DFT results

According to GGA-PBEsol, random substitution of silicon by boron in titanium disilicide [Fddd, #70] (18% of Si sites, equivalent to 11.9 per 100 total lattice sites) has a d_min(B–B) of 1.68 Å, a minimum interatomic distance r_min for B-Ti pairs of 2.27 Å, a minimum interatomic distance r_min for B-Si pairs of 1.99 Å, a d_min(Ti–Ti) of 2.84 Å, a minimum interatomic distance r_min for Ti-Si pairs of 2.41 Å and a d_min(Si–Si) of 2.38 Å.
At the GGA-PBEsol level, randomly placed B atoms on Si sites in CoSi [P213] (3.1 per 100 lattice sites, or 6% of the Si sites) shows a d_min(B–B) of 2.61 Å, a minimum interatomic distance r_min for B-Si pairs of 2.53 Å, a minimum interatomic distance r_min for B-Co pairs of 2.08 Å, a d_min(Si–Si) of 2.60 Å, a minimum interatomic distance r_min for Si-Co pairs of 2.22 Å and a d_min(Co–Co) of 2.49 Å.
At the GGA-PBEsol level, random substitution of carbon by boron in tantalum monocarbide [Fm-3m, #225] (6% of C sites, equivalent to 2.9 per 100 total lattice sites) shows a d_min(B–B) of 3.14 Å, a minimum interatomic distance r_min for B-C pairs of 3.14 Å, a minimum interatomic distance r_min for B-Ta pairs of 2.23 Å, a d_min(C–C) of 3.12 Å, a minimum interatomic distance r_min for C-Ta pairs of 2.21 Å and a d_min(Ta–Ta) of 3.12 Å.
According to GGA-PBEsol, random substitution of silicon by boron in tungsten silicide [I4/mmm, #139] (5% of Si sites, equivalent to 3.2 per 100 total lattice sites) has a d_min(B–B) of 2.69 Å, a minimum interatomic distance r_min for B-W pairs of 2.47 Å, a minimum interatomic distance r_min for B-Si pairs of 2.41 Å, a d_min(W–W) of 3.10 Å, a minimum interatomic distance r_min for W-Si pairs of 2.52 Å and a d_min(Si–Si) of 2.54 Å.